When TaN (001) (rock salt type) with a W (110) overlayer is calculated with r²SCAN+rVV10, the Young contact angle θ_Y is 90.0 degrees and the interlayer distance at the interface is 2.24 Å.

When PtSeS on MoSTe is calculated with HSE06 with r²SCAN's spin-orbit shift (remark: unreliable, as it has next to no gap), the calculated band gap of MoSTe is 1.49 eV and the calculated band gap of PtSeS is 2.11 eV.

When bilayer TaOI₂ is calculated with r²SCAN+rVV10, the separation energy per unit area is 0.251 J/m^2, the tangential interface stiffness (K_t) is 16.9 GPa/nm and the interlayer gap between outermost atomic planes is 2.86 Å.

We ran HSE06 with r²SCAN's spin-orbit shift on a WTeS/WSe₂ van der Waals heterostructure and found that its calculated band gap of WSe₂ is 1.72 eV and its calculated band gap of WTeS is 1.65 eV.

We ran r²SCAN+rVV10 on trigonal La₂O₃ (0001)/SrGd₂O₄ (100), lattice match 2 and found that its work of separation per unit area is 1.04 J/m^2, its shortest distance across the interface is 2.36 Å and its interface dipole (ID) is 1.22 eV.

When monoclinic HfO₂ (101̄)/tetragonal BaTiO₃ (110) is calculated with r²SCAN+rVV10 with HSE06 band edges, the barrier height for holes going from HfO₂ to BaTiO₃ is -0.239 eV and the barrier height for electrons going from BaTiO₃ to HfO₂ is 2.14 eV.

We ran r²SCAN+rVV10 with HSE06 band edges on NaMgF₃ (001)/SrMnO₃ (110), lattice match 2 and found that its barrier height for holes going from NaMgF₃ to SrMnO₃ is -3.13 eV and its barrier height for electrons going from SrMnO₃ to NaMgF₃ is 4.53 eV.

We ran r²SCAN+rVV10 with HSE06 band edges on SrHfO₃ (010) covered by Ag (100) (remark: this method failed a lab check: a barrier's change between two metals on one substrate) and found that its electron Schottky barrier is 2.29 eV and its hole Schottky barrier is 3.45 eV.